Computed values

crystal; symmetry; system; theory; avg. distance from Hf to its 6 NNs [Å]
HfVO₄; Cmmm, no. 65; 1/1 superlattice; DFT (PBEsol); 2.072
hafnium titanate; Pmma, no. 51; 2/2 superlattice; DFT (PBE); 2.077
HfGeSi₂O₈; Imm2, no. 44; 1/1 superlattice; DFT (PBEsol); 2.022
Hf₄CN₃; C2/m, no. 12; -; r2SCAN meta-GGA; 2.272